Simulation summary

Formula, Space group, System, Functional, Remark, Result
YIr2P2, P4/nmm, "(100) surface, 8.2 Å film", r2SCAN+D3(BJ)-ATM, -, surface energy per unit area 1.52 J/m2
AuCu₅, Cmmm, "(100) surface plane, film 11.0 angstroms in thickness", r2SCAN+D3(BJ)+SOC, -, mean density of states in a window of roughly ±0.2 eV centred on EF 0.294 states/eV per atom
Hf₃Zr₂TiN₆, P3̄m1, "substitutional phosphorus on the nitrogen site (P_{N}) (site 3 of 3), 1/24 substitution", r2SCAN+D3(BJ)+SOC, -, mean density of states in a window of roughly ±0.4 eV centred on EF 0.318 states/eV per atom
MgYPd₂, P4/mmm, "substitutional lead on the magnesium site (Pb_{Mg}), 1/8 substitution", r2SCAN meta-GGA, -, substitution energy 0.79 eV
Si₄CSnGe₂, Cm, -, GFN1-xTB (tight binding), doubtful: it relaxed to a cell whose proportions differ from the given one's by over 8%, mean atomic volume 19.3 Å^3/atom
LaCoPdP₂, P4/nmm, "(110) surface plane, film 6.2 angstroms in thickness", PET-OMat-S (machine-learned potential), -, surface energy per unit area 1.12 J/m2
Pt₅Ni, P6̄2m, "(101̄0) surface plane, film 8.1 angstroms in thickness", HSE06 hybrid DFT, -, calculated band gap 0.00 eV
K₂TeSe₃, P2₁/c, "(001) surface plane, film 6.3 angstroms in thickness", HSE06 hybrid DFT, -, ⟨dNN⟩ 2.750 Å; distance between the top and bottom atomic planes of the slab 5.224 Å; shortest interatomic contact 2.462 Å
YNi₂Cu₄, I4/mmm, "(101) surface plane, film 3.8 angstroms in thickness", HSE06 hybrid DFT, doubtful: it includes the strain energy of another functional's geometry, surface energy per unit area 1.62 J/m2
SrMgSn, Pnma, "(100) surface, 8.1 Å film", HSE06 hybrid DFT, doubtful: it includes the strain energy of another functional's geometry, surface energy per unit area 0.97 J/m2
AgPb₂ClBr₄, C2/m, "(100) surface plane, film 5.9 angstroms in thickness", MS1, doubtful: it includes the strain energy of another functional's geometry, surface energy per unit area 0.24 J/m2
BaMg₂Ti₂O₇, Cmm2, -, rigid-ion Morse (force field), -, Debye temperature from elastic constants 543.3 K
Cu3AgCd2I8, C2, -, r2SCAN meta-GGA, -, E_form -0.57 eV/atom
PtAuAg2, C2/m, "(010) surface, 8.5 Å film", PET-MAD-S 1.6 (machine-learned potential), -, surface energy per unit area 1.32 J/m2
Ge₄C, R3̄m, -, DFT (PBEsol), -, mean density of states in a window of roughly ±0.4 eV centred on EF 0.145 states/eV per atom
La₂Ag₃Zn₄In, P4̄m2, "neutral indium on the silver site (In_{Ag}) (5-fold site), 30-atom supercell, elemental reference states", PBEsol+D3(BJ), doubtful: it includes the strain energy of another functional's geometry, E_form -0.59 eV